DFT results

harmonic transition-state theory on r2SCAN+rVV10//rev-vdW-DF2 gives SiBr₃N(CH₃)₂(ads) → SiBr₂N(CH₃)₂(ads) + Br(ads) on Si-terminated tetragonal MoSi₂(112) (remark: the same calculation in rev-vdW-DF2 missed its lab check on barriers) a lg(k_fwd/s⁻¹) at 200 °C of 5.6, a lg(k_fwd/s⁻¹) at 300 °C of 6.9, a lg(k_fwd/s⁻¹) at 400 °C of 7.8, a log10 of the reverse rate constant in s⁻¹ at 300 °C, per site at unit coverages of -7.5 and a log10 γ at 300 °C, γ = reaction probability per gas-surface collision of -3.1. transition-state theory on ωB97M-V//r2SCAN+rVV10 predicts that the reaction [C2H5O]* + Mo(CO)6 → [C2H5O]Mo(CO)5* + CO at a full inhibitor layer of ethanol (bound by EtOH + OH* → C2H5O* + H2O; 5.4 per nm²) on amorphous Al₂O₃ surface with an OH density of 7.2 nm⁻² (in-plane cell area 1.11 nm², pressure of the gas 10 Pa) (remark: not checked against measurements; one patch of a glass that a learned potential made; the slab has a lower form; with estimated vibrations) has an Arrhenius Ea of the reaction from the adsorbed state at 250 °C of 1.58 eV, a lg(k/s⁻¹) for the reaction starting from the adsorbed state, 250 °C of -3.0, a base-10 logarithm of the reverse rate coefficient in s⁻¹ at 250 °C of 12.6 and a log10 of the reaction probability at 250 °C of -14.1. ωB97M-V//ωB97X-D3(BJ) gives the gas-phase dissociation SOF → SO + F (remark: not checked against measurements) a ΔE_diss(0 K) of 3.71 eV. HSE06 on r2SCAN geometries gives an O atom (neighbours Zn at 1.90 Å (which has 4 O), Zn at 2.01 Å (4 O), Zn at 2.06 Å (5 O), In at 2.14 Å (5 O); 5.07 Å from the defect) at interstitial H (charge 0; as H on metal; nearest metals Zn at 1.7 Å, Zn at 1.7 Å, Zn at 2.8 Å, Zn at 3.0 Å and Zn at 3.1 Å) in amorphous In-Ga-Zn oxide (In:Ga:Zn = 1:3:6) (remark: a learned potential made the glass; the structure isn't a minimum in HSE06; this form is never the stable one in HSE06) a ¹⁷O isotropic hyperfine coupling constant of -8.5 MHz, a smallest-magnitude principal component of the oxygen-17 hyperfine interaction of 6.9 MHz, a principal ¹⁷O hyperfine coupling constant of intermediate magnitude of 7.1 MHz and a ¹⁷O hyperfine principal value (largest in magnitude) of -39.6 MHz. ωB97M(2)//PBE0-D3(BJ) gives the gas-phase reaction ZrEt4 + H2O → ZrEt3(OH) + C2H6 (remark: not checked against measurements) a heat of reaction at 298 K (ΔH, negative if exothermic) of -202.4 kJ mol⁻¹. RPBE-D3//r2SCAN+rVV10 gives Hf(OMe)4 adsorbed on Si(100)-(2×1), with one H on each dimer atom (coverage 0.85 × 10¹⁴ cm⁻², molecular state) (remark: not checked against measurements; counts from the monomer, though the vapour can be largely dimers) an E_ads (negative for stable adsorption) of -0.49 eV. PBE0-D3(BJ) gives the gas-phase reaction SbCl3(OH2) → SbCl3 + H2O (remark: not checked against measurements; a ligand is only loosely held) a bond dissociation enthalpy at 298 K of 29.3 kJ mol⁻¹ and an entropy of reaction at 298 K and 1 bar of 118 J/(mol K). BEEF-vdW on rev-vdW-DF2 geometries gives an ordered monolayer of the carboxylic acid C7H6O2 (R-COOH → RCOO* + H*, R = phenyl, H* on a surface anion) on bare monoclinic WO3(001) (1.84 molecules per nm², 1 per cell) (remark: not checked against measurements; protons moved, so the layer isn't quite the equation's product) a per-molecule reaction energy ΔEr (from the uncoated surface and gaseous reactant, ΔEr < 0 favorable) of -0.93 eV.